Simulation summary

clean Cu(111) surface, SiH3(NSi2H6) adsorbed on a full inhibitor layer of butanethiol (bound by BuSH → C4H9S* + ½ H2; 6.1 per nm²), less one molecule per cell,, at a gas pressure of 10 Pa, in a 1.48 nm² simulation cell
functional: transition-state theory on r2SCAN+rVV10
remark: not checked against measurements; with estimated vibrations
log10(θ) at adsorption-desorption equilibrium for the intact molecule, 250 °C, reactions ignored: -8.3

bare TiN(100) slab, reaction ZrCp(NMe2)3 → Zr(NMe2)3* + C5H5* (ZrCp(NMe2)3 = (cyclopentadienyl)tris(dimethylamido)zirconium), in-plane cell area 1.16 nm²
functional: rev-vdW-DF2//r2SCAN+rVV10
remark: r2SCAN+rVV10 missed its lab check on barriers; from a constrained structure, not a true saddle
saddle-point energy relative to the isolated reactants: -0.85 eV

non-crystalline HfO2 with 6.7 surface OH groups per square nanometer, reaction O-H* + HfCl4 → O-HfCl3* + HCl at a full inhibitor layer of trichloro(propyl)silane (bound by Si(nPr)Cl3 + H* → SiC3H7Cl2* + HCl; 2.5 per nm²), less one molecule per cell,, in-plane cell area 1.19 nm²
functional: HSE06-D3(BJ)//r2SCAN+rVV10
remark: not checked against measurements; one patch of a glass that a learned potential made
saddle-point energy relative to the isolated reactants: -1.15 eV
activation energy from the adsorbed state: 0.99 eV
shift of the transition-state energy by the inhibitor, inhibited less uninhibited surface, each at its best site: 0.62 eV
reaction energy to the adsorbed products, relative to the separated reactants: -1.48 eV
overall reaction energy, separated reactants to separated products: -1.16 eV

SiOCH, modeled as methylated amorphous SiO2 with 2.8 Si-CH3 and 1.4 OH per nm², reaction O-[C3H9Si]* + AlH3(NMe3) → O-AlH2(NMe3)* + [C3H9Si]H (AlH3(NMe3) = trihydrido(trimethylamine)aluminium) at a full inhibitor layer of (dimethylamino)trimethylsilane (bound by SiMe3(NMe2) + H* → SiC3H9* + C2H7N; 0.7 per nm²), at a gas pressure of 10 Pa, in a 1.45 nm² simulation cell
functional: transition-state theory on HSE06-D3(BJ)//r2SCAN+rVV10
remark: not checked against measurements; an unconfirmed saddle; one patch of a glass that a learned potential made; the slab may have a lower form; with estimated vibrations
common logarithm of the net per-site reaction rate in s⁻¹ at 150 °C, competition from other reactions ignored: -6.2
common logarithm of the net per-site reaction rate in s⁻¹ at 250 °C, competition from other reactions ignored: -5.4
common logarithm of the net per-site reaction rate in s⁻¹ at 350 °C, competition from other reactions ignored: -4.8

clean W(110) surface, H2O adsorbed on a full inhibitor layer of 1,3-dimethylimidazol-2-ylidene (bound by IMe → C5H7N2* + ½ H2; 3.4 per nm²), in-plane cell area 1.48 nm²
functional: RPBE//r2SCAN+rVV10
remark: r2SCAN+rVV10 missed its lab check on layers' densities and losses
adsorption energy for molecular (undissociated) adsorption, negative if favorable: 0.18 eV

0.25 ML O(hcp)/Ru(0001) in the (2×2) phase, HfCl4 adsorbed on a full inhibitor layer of aniline (bound by aniline → C6H6N* + ½ H2; 4.0 per nm²), less one molecule per cell,, in-plane cell area 1.76 nm²
functional: transition-state theory on rev-vdW-DF2//r2SCAN+rVV10
remark: not checked against measurements; with estimated vibrations
Arrhenius activation energy of molecular desorption at 250 °C: 1.71 eV
150 °C rate constant for desorption as the intact molecule, as log10(k/s⁻¹): -3.1
250 °C rate constant for desorption as the intact molecule, as log10(k/s⁻¹): 0.8
350 °C rate constant for desorption as the intact molecule, as log10(k/s⁻¹): 3.5